{"compound": "monoclinic Sc2InN3", "space_group": "No. 11", "method": "DFT-PBEsol", "formation energy [eV/atom]": -1.32}
{"compound": "monoclinic ordered Sc0.5In0.5N", "space_group": "No. 12", "method": "DFT (LDA)", "formation energy [eV/atom]": -1.14}
{"compound": "WPt", "space_group": "P4/mmm", "method": "DFT-PBEsol", "remark": "doubtful: it includes the strain energy of another functional's geometry", "formation energy [eV/atom]": -0.18}
{"compound": "monoclinic ordered Zr0.5Ti0.5Se2", "space_group": "No. 10", "method": "PET-OMAD-S (machine-learned potential)", "remark": "doubtful: it includes the strain energy of another functional's geometry", "formation energy [eV/atom]": -1.23}